r2SCAN+D4 predicts that In2S3 [R-3c] (+1% biaxial strain in the (10-10) plane) has an energy relative to the unstrained cell of 1.568 meV/atom and a mean in-plane stress, positive in tension of 1.190 GPa.
MS-PBEl gives tetragonal Ta5W [#123] a density of states within about 0.2 eV of the Fermi level of 1.085 states/eV per atom.